Simulation summary

| formula | space group | method | formation energy [eV/atom] | experiment |
|---|---|---|---|---|
| Sr5Ga2Sn5 | C2/m | r²SCAN | -0.62 | - |
| Ra2ZrSnO6 | Fm-3m | r²SCAN | -2.97 | - |
| Pb8Zr5Ti3O24 | Pm | r²SCAN | -2.63 | - |
| Ca5Pt2Sn | I4/mcm | r²SCAN | -0.87 | - |
| YRh4Ga3 | R-3m | r²SCAN | -0.80 | - |
| Li3CuB3O7 | P-1 | r2SCAN+U | -2.35 | - |
| Fe2NiRh9 | P4/mmm | r²SCAN | -0.06 | - |
| WRh8 | I4/mmm | r²SCAN | -0.15 | - |
| holmium dihydride (HoH2) | Fm-3m | r²SCAN | -0.81 | formation enthalpy = -51.7 kcal/mol (298 K) |
| Ti2FeRh2CuAl2 | P-4m2 | r²SCAN | -0.70 | - |
| Ra2N2I | C2/c | r2SCAN+rVV10 | -1.08 | - |
| KCuInCl5 | C2/c | r2SCAN+rVV10 | -1.46 | - |
| NiPd4 | R-3m | r²SCAN | -0.01 | - |
| CaLaMg4Ir2 | Amm2 | r²SCAN | -0.43 | - |
| La6Ge2TeSe3 | C2/m | r2SCAN+rVV10 | -1.83 | - |
| TiNb14In | P4/mmm | r²SCAN | -0.01 | - |